Formula  Symmetry  Method  Remark  Result
palladium telluride (Pd₄Te)  P4̄2₁c, tetragonal  DFT-r2SCAN  with spin-orbit coupling  energy above competing phases 41 meV/atom
rubidium lanthanum gold sulfide (Rb₃La₂AuS₄)  R3̄m, rhombohedral  DFT-r2SCAN  with spin-orbit coupling  energy above competing phases 31 meV/atom
MoCrAl3Si  C2  DFT-r2SCAN  -  energy above competing phases 106 meV/atom; states at Fermi level 0.42 per eV per atom
Al7Sb3Te7  R3  r2SCAN+rVV10  with spin-orbit coupling  energy above competing phases 51 meV/atom
KZr₁₀O₂N₉  P3̄m1, trigonal  DFT-r2SCAN  -  energy above competing phases 32 meV/atom; states at Fermi level 0.18 per eV per atom
Ga₅O₆N  C2/m, monoclinic  r2SCAN+rVV10  -  energy above competing phases 38 meV/atom
intermetallic Zr₂Ru₃In₂  I4/mmm, tetragonal  DFT-r2SCAN  -  energy above competing phases 95 meV/atom; states at Fermi level 0.17 per eV per atom
CsSeS  P21/c  r2SCAN+rVV10  -  energy above competing phases 43 meV/atom